- ordered YSc0.5In0.5N2 (Pmmm), +6.75% shear, axes [100] and [010]: DFT-LDA calculated electronic band gap 0.37 eV
- AlPO4 (I-4): PBE0@PBE calculated electronic band gap 8.33 eV [expt.: AlPO4 (phase not stated): optical gap 8.1 eV]